DFT results

r²SCAN+rVV10 run on bare Ir(111) slab, Cl atom (bonded to W; Cl-W 2.31 Å) of intact adsorbed WCl6, coverage 0.98 per nm² (remark: at best metastable, as a reacted form is lower) finished: height above the topmost non-hydrogen atom of the adsorbate-free surface = 3.2 Å